Calculated properties

When Ac3Nb2N5S2 [I4/mmm] is calculated with r2SCAN, the distance to the next valence band is 0.00 eV. We ran r2SCAN on Sc3Hf4TaN8 [R-3m] and found that its calculated band gap is 0.00 eV. We ran r2SCAN+rVV10 shifted to the HSE06 gap on orthorhombic vanadium oxytrifluoride [Cmc2₁, orthorhombic] and found that its refractive index at long wavelengths is 1.89, its electronic permittivity is 3.57, its refractive index at 589 nm is 1.94, its birefringence at long wavelengths is 0.053, its birefringence at 589 nm is 0.061 and its Abbe number is 25. When BaLaCoO4 [P212121] is calculated with r2SCAN+U, the electrons per atom (filled shells, Ba 5p) is 5.9, the band centre from the valence band top (filled shells, Ba 5p) is -11.21 eV, the electrons per atom (filled shells, La 5d) is 1.2, the band centre from the valence band top (filled shells, La 5d) is -2.70 eV, the electrons per atom (filled shells, La 4f) is 0.2 and the band centre from the valence band top (filled shells, La 4f) is -1.77 eV.